Computed values

r²SCAN ΔSCF on r²SCAN+rVV10 geometries gives an O atom (bonded to C and Si, and to Si of the surface) of intact adsorbed Si(OEt)4 on Si(100)-p(2×2) (clean, buckled dimers) (surface coverage 0.85 nm⁻²) (remark: its lab check passed, but had no case like this; at best metastable, as a reacted form is lower) a core-level O 1s binding energy (from the vacuum level of the adsorbate-free surface, calibrated to one measured line) of 538.93 eV.
r²SCAN ΔSCF on r²SCAN+rVV10 geometries predicts that a surface O atom (bonded to H and Ga; accepting 2 H bonds from O; 0.6 Å below the surface's top heavy atom; one of 2 alike) of β-phase Ga2O3 (010) facet with a hydroxyl layer of 5.8 terminally bound and 5.8 bridge-bonded OH per nm² (remark: its lab check passed, but had no case like this) has a core-level O 1s binding energy (from the vacuum level, calibrated to one measured line) of 536.90 eV, a core-level O 1s binding-energy shift (relative to the substrate's own line) of 1.16 eV, an initial-state part of the O 1s shift (relative to the substrate's own line) of 0.12 eV and a final-state (screening) part of the O 1s shift (relative to the substrate's own line) of 1.04 eV.
HSE06 ΔSCF on r²SCAN+rVV10 geometries gives a surface O atom (bonded to H and 2 Hf, and to Mo of the adsorbate; donating an H bond to O; 1.3 Å below the adsorbate-free surface's top heavy atom) beside the adsorbed product of the step N-H* + MoO2Cl2 → N-MoO2Cl* + HCl on monoclinic HfO2(001) after amination, with bridge-bonded NH2 at 3.8 nm⁻² and bridge-bonded OH at 3.8 nm⁻² (surface coverage 0.95 nm⁻²) (remark: its lab check passed, but had no case like this; the surface is metastable, as it has a lower form; the product may have lower forms) a core-level O 1s binding energy (from the vacuum level of the adsorbate-free surface, calibrated to one measured line) of 536.13 eV and a core-level O 1s binding-energy shift (relative to the substrate's own line) of 1.43 eV.
PBEsol ΔSCF on r²SCAN+rVV10 geometries gives an O atom (in C3H7O; bonded to C, and to Si of the surface) of reacted acetone (turned into C3H7O (with H from the slab, on Si)) on Si0.5Ge0.5(100)(2×1) surface with one hydrogen atom bonded to each end of every dimer (surface coverage 0.82 nm⁻²) (remark: one random arrangement of the alloy; other products may be lower) a core-level O 1s binding energy (from the vacuum level of the adsorbate-free surface, calibrated to one measured line) of 536.17 eV.
r²SCAN ΔSCF on r²SCAN+rVV10 geometries predicts that a surface O atom (bonded to 2 Al, and to In of the adsorbate; accepting an H bond from O; level with the adsorbate-free surface's top heavy atom) beside the adsorbed product of the step O-H* + InMe3 → O-InMe2* + CH4 on hydroxylated α-Al2O3(0001) surface with 15.3 bridging OH groups per nm² (surface coverage 0.73 nm⁻²) (remark: its lab check passed, but had no case like this; the product may have lower forms) has a core-level O 1s binding energy (from the vacuum level of the adsorbate-free surface, calibrated to one measured line) of 533.60 eV, a core-level O 1s binding-energy shift (relative to the substrate's own line) of -0.64 eV, an initial-state part of the O 1s shift (relative to the substrate's own line) of -0.54 eV and a final-state (screening) part of the O 1s shift (relative to the substrate's own line) of -0.10 eV.
r²SCAN ΔSCF on r²SCAN+rVV10 geometries gives a surface O atom (bonded to H and Zn, and to Si of the adsorbate; donating an H bond to O; 0.8 Å below the adsorbate-free surface's top heavy atom; one of 2 alike) beside intact adsorbed Si2Cl6 on a-InGaZnO4 functionalized with OH at 6.9 groups/nm² (surface coverage 0.86 nm⁻²) (remark: its lab check passed, but had no case like this; one small patch, and a learned potential made the glass; the surface is metastable, as it has a lower form; at best metastable, as a reacted form is lower; a bond of the surface opens) a core-level O 1s binding energy (from the vacuum level of the adsorbate-free surface, calibrated to one measured line) of 536.92 eV, a core-level O 1s binding-energy shift (relative to the substrate's own line) of 2.37 eV, an initial-state part of the O 1s shift (relative to the substrate's own line) of 1.17 eV and a final-state (screening) part of the O 1s shift (relative to the substrate's own line) of 1.20 eV.
HSE06 ΔSCF on r²SCAN+rVV10 geometries gives an O atom (in Cl2HHfO2; bonded to H, O and Hf) of the adsorbed product of the step O-HfCl3* + H2O2 → O-HfCl2(OOH)* + HCl (earlier: HfCl4 binds at O-H and loses Cl as HCl) on α-cristobalite SiO2(101) with 4.9 single silanols per nm² (coverage 0.61 per nm²) (remark: its lab check passed, but had no case like this; the product may have lower forms; less sure, as electrons probably drifted into a level that the hole pulls down) a core-level O 1s binding energy (from the vacuum level of the adsorbate-free surface, calibrated to one measured line) of 540.95 eV and a core-level O 1s binding-energy shift (relative to the substrate's own line) of 3.00 eV.
r²SCAN ΔSCF on HSE06 geometries predicts that the mean line of the regular O atoms inside the amorphous SiO2 on the channel's upper face in a stack of HfO2/SiO2 on Si(001) (model 2) (remark: one small model of the interface) has a core-level O 1s binding energy (from the valence band maximum of Si, calibrated to one measured line) of 532.54 eV.
PBEsol ΔSCF on r²SCAN+rVV10 geometries gives an O atom (bonded to H and C, and to Al of the surface) of intact adsorbed iPrOH on pristine NiAl (110) facet (surface coverage 1.08 nm⁻²) (remark: its lab check passed, but had no case like this) a core-level O 1s binding energy (from the Fermi level, calibrated to one measured line) of 533.63 eV.
HSE06 ΔSCF on r²SCAN+rVV10 geometries predicts that a surface O atom (bonded to 3 Zr, and to C of the adsorbate; 0.4 Å below the adsorbate-free surface's top heavy atom) beside intact adsorbed acetic acid on bare (-111) surface of monoclinic ZrO2 (surface coverage 0.75 nm⁻²) (remark: its lab check passed, but had no case like this; at best metastable, as a reacted form is lower) has a core-level O 1s binding energy (from the vacuum level of the adsorbate-free surface, calibrated to one measured line) of 536.74 eV and a core-level O 1s binding-energy shift (relative to the substrate's own line) of 1.56 eV.
PBEsol ΔSCF on r²SCAN+rVV10 geometries predicts that an O atom (bonded to H and C, and to 2 Mo of the surface) of intact adsorbed hexafluoroacetylacetone (enol) on pristine Mo(110) (surface coverage 0.89 nm⁻²) (remark: its lab check passed, but had no case like this) has a core-level O 1s binding energy (from the Fermi level, calibrated to one measured line) of 533.92 eV.
PBEsol ΔSCF on r²SCAN+rVV10 geometries gives an O atom (in Cl3OW; bonded to W, and to Al of the surface) of reacted WOCl4 (split into Cl3OW (on Al and Ru) and Cl (on Al and Ru)) on pristine RuAl (110) facet (surface coverage 1.00 nm⁻²) (remark: its lab check passed, but had no case like this; other products may be lower) a core-level O 1s binding energy (from the Fermi level, calibrated to one measured line) of 530.46 eV.